Simulation summary

AlTiSiN(11-20) surface in P63mc, d_slab = 7.1 Å | PBEsol (remark: doubtful: a label or description may not fit the structure that was computed) | vacuum work function: 3.6 eV
Ti2CN in P3m1, Hf on the Ti site (site 6 of 6), 1-in-24 replacement | vdW-DF3-opt2 (remark: doubtful: it includes the strain energy of another functional's geometry) | substitution energy E_sub: 0.1 eV
Li3TbBi2 in P-3m1 | HSE06 | magnetic moment: 1.0 μ_B/atom
Y4PdGa12 in Im-3m | optPBE-vdW (remark: doubtful) | density of states N(E) averaged over approximately EF ± 0.4 eV: 0.265 states/eV per atom
HfZr2SnSe8 in P-3m1, V substituting for Sn, 1 in 4 | DSH (remark: doubtful: the moment doesn't fit the electron count, so bands are partly filled on this k-mesh) | theoretical largest eigenvalue gap in the neighborhood of the Fermi level: 0.620 eV | theoretical HOMO-LUMO energy gap ΔEHL: 0.000 eV | net magnetic moment of the simulation cell (spin only): 1.5 μB | maximum local spin moment: 1.930 μB
MgRuGa(1 0 0) surface in Amm2, d_slab = 6.3 Å | mBEEF (remark: doubtful: it includes the strain energy of another functional's geometry) | surface energy σ: 1.4 J m-2
Ni4PdGa3 in P4/mmm | PET-OMat-S (machine-learned potential) | average volume per atom: 13 Å3/atom
MgHf2O5(0 1 0) surface in Cmcm, d_slab = 10.3 Å | MACE-MPA-0 (machine-learned potential) | surface energy σ: 1.5 J m-2
Sr3IrO6 in P21/c, neutral O vacancy (site 3 of 3), periodic cell with 40 atoms | HSE06 (remark: not the ground state; doubtful) | theoretical largest eigenvalue gap in the neighborhood of the Fermi level: 0.344 eV
MgVCo2 in P4/mmm, (110) surface, 4.0 Å film | r²SCAN (remark: doubtful) | vacuum work function: 4.0 eV
Fe4Ge in I4/m, (110) surface, 8.7 Å film | r²SCAN | density of states N(E) averaged over approximately EF ± 0.2 eV: 0.769 states/eV per atom | spin polarization ratio near the Fermi energy: -58.29 % | maximum local spin moment: 2.870 μB
W5Ta2Mo2 in Immm | EAM (force field) | arithmetic mean of the Voigt and Reuss shear moduli: 123.6 GPa | polycrystalline Young's modulus (Hill): 320.7 GPa | frequency of the highest optical mode at Γ in the computed cell: 229.3 cm^-1 | W5Mo4–W5Ta4 mixing energy (I4/mmm endmembers as reference): -19.57 meV/atom | polycrystalline Poisson's ratio ν (Hill average): 0.297 | longitudinal wave velocity of the polycrystalline aggregate: 5.060 km/s
Sc4AsP2Se in P4/mmm | MS1 | density of states N(E) averaged over approximately EF ± 0.4 eV: 0.230 states/eV per atom | Sc4As3Se–Sc4P3Se mixing energy (Pm-3m endmembers as reference): 5.906 meV/atom
YPt4Ge(0 0 1) surface in Pmma, d_slab = 6.8 Å | HSE06 (remark: doubtful: it includes the strain energy of another functional's geometry) | surface energy σ: 1.0 J m-2
ZrMoN2(10-10) surface in P31m, d_slab = 15.1 Å | HISS | electron affinity (EA): 3.1 eV
ordered Mg0.75Zn0.25Pt in C2/m, Hg on the Zn site, 1-in-4 replacement | PET-OMat-S (machine-learned potential) | substitution energy E_sub: 1.3 eV